Q: What does r2SCAN meta-GGA give for the (110) surface of Rh3Cu4 in I4/mmm (3.8 Å film)?
A: The surface energy is 2.20 J/m².

Task: estimate the HISS result for tetragonal BCCoLa(001) in P4/nmm (7.7 Å thick film) (remark: doubtful: it includes the strain energy of another functional's geometry).
Answer: surface energy 0.24 J/m²

Q: What does r2SCAN meta-GGA give for rhombohedral MgSSeZn(11-20) in R3m (4.0 Å thick film)?
A: The surface energy is 0.46 J/m².

Task: estimate the DFT (PBEsol) result for tetragonal Ag4Mg2Sr(100) in I4/mmm (14.3 Å thick film).
Answer: surface energy 1.04 J/m²

Q: What does MACE-MPA-0 (machine-learned potential) give for the (10-11) surface of Pd2AuBi4 in R-3m (7.8 Å film)?
A: The surface energy is 0.41 J/m².

Task: estimate the r²SCAN+D3(BJ) result for the (110) surface of MgZrZn2 in Fm-3m (11.5 Å film).
Answer: surface energy 1.57 J/m²

Q: What does AM05 give for orthorhombic MgTe3Zn2(110) in C222_1 (5.9 Å thick film) (remark: doubtful: it includes the strain energy of another functional's geometry)?
A: The surface energy is 0.29 J/m².

Q: What does HISS give for monoclinic CdS2Zn(010) in Cm (7.9 Å thick film) (remark: doubtful: it includes the strain energy of another functional's geometry)?
A: The surface energy is 0.45 J/m².

Q: What does r2SCAN meta-GGA give for tetragonal CdN2Si(110) in I-42d (10.1 Å thick film)?
A: The surface energy is 1.99 J/m².

Task: estimate the DFT-LDA result for monoclinic O3SrV(010) in P2_1/m (7.9 Å thick film) (remark: doubtful: it includes the strain energy of another functional's geometry).
Answer: surface energy 0.87 J/m²

Task: estimate the SevenNet-l3i5 (machine-learned potential) result for monoclinic N3Sr2Ta(001) in C2/c (18.7 Å thick film).
Answer: surface energy 0.80 J/m²

Q: What does MACE-MPA-0 (machine-learned potential) give for rhombohedral Mo5Ta2(0001) in R-3m (12.8 Å thick film)?
A: The surface energy is 3.10 J/m².

Task: estimate the DFT (PBEsol) result for cubic In2Mg6N(111) in Fm-3m (15.3 Å thick film).
Answer: surface energy 0.67 J/m²

Task: estimate the r2SCAN meta-GGA result for the (10-10) face of kotulskite (palladium monotelluride) (3.6 Å thick film).
Answer: surface energy 0.37 J/m²

Q: What does DFT (PBEsol) give for hexagonal FeGeTa(10-10) in P-62m (10.7 Å thick film)?
A: The surface energy is 2.78 J/m².

Q: What does DFT (PBEsol) give for tetragonal CaLa2Zn(110) in P4mm (10.3 Å thick film)?
A: The surface energy is 0.76 J/m².

Task: estimate the r2SCAN meta-GGA result for the (001) face of cubic ReTe2 (rhenium ditelluride) in Pa-3 (13.1 Å thick film).
Answer: surface energy 0.63 J/m²

Task: estimate the HSE06 hybrid DFT result for orthorhombic Pt2Ru5(010) in Immm (5.7 Å thick film) (remark: doubtful: it includes the strain energy of another functional's geometry).
Answer: surface energy 2.98 J/m²

Q: What does r²SCAN+rVV10 give for orthorhombic O4Sr2Zr(010) in Pbam (10.2 Å thick film)?
A: The surface energy is 1.43 J/m².

Task: estimate the HSE06 hybrid DFT result for tetragonal BrILi2(110) in I-42d (10.7 Å thick film).
Answer: surface energy 0.14 J/m²

Task: estimate the r²SCAN+SOC result for tetragonal Al5TaTi4(110) in P4/mmm (7.9 Å thick film) (remark: doubtful: it includes the strain energy of another functional's geometry).
Answer: surface energy 1.88 J/m²

Task: estimate the rSCAN result for orthorhombic BrI2Na3(100) in Immm (11.0 Å thick film) (remark: doubtful: it includes the strain energy of another functional's geometry).
Answer: surface energy 0.25 J/m²

Task: estimate the r²SCAN+D3(BJ) result for the (010) surface of Hf4NbC2N3 in Cm (4.5 Å film).
Answer: surface energy 2.11 J/m²

Task: estimate the SevenNet-0 (machine-learned potential) result for orthorhombic GaIr3Zn2(010) in Cmmm (6.4 Å thick film).
Answer: surface energy 1.65 J/m²

Q: What does r2SCAN meta-GGA give for orthorhombic Nb3Ru(100) in Immm (9.6 Å thick film)?
A: The surface energy is 2.86 J/m².

Task: estimate the r2SCAN meta-GGA result for monoclinic CrLaOSe2(010) in C2/m (3.9 Å thick film).
Answer: surface energy 0.64 J/m²

Task: estimate the DFT-LDA result for the (11-20) surface of SrAuAg2 in R3m (7.0 Å film).
Answer: surface energy 1.16 J/m²

Q: What does PET-OMAD-S (machine-learned potential) give for the (11-20) face of hexagonal NaSe (sodium diselenide) in P6_3/mmc (4.7 Å thick film)?
A: The surface energy is 0.34 J/m².

Task: estimate the HSE06 hybrid DFT result for the (001) surface of InGaTe3 in P21/c (11.0 Å film).
Answer: surface energy 0.26 J/m²

Task: estimate the r²SCAN+rVV10 result for the (010) surface of Rb2HOBr in P21/m (4.4 Å film).
Answer: surface energy 0.29 J/m²

Q: What does HSE06 hybrid DFT give for tetragonal CoFe7(100) in I4/mmm (9.9 Å thick film) (remark: doubtful: it includes the strain energy of another functional's geometry)?
A: The surface energy is 2.25 J/m².

Task: estimate the r²SCAN+SOC result for monoclinic Ba2Cu2S5Th(010) in C2/m (6.1 Å thick film) (remark: doubtful: it includes the strain energy of another functional's geometry).
Answer: surface energy 0.91 J/m²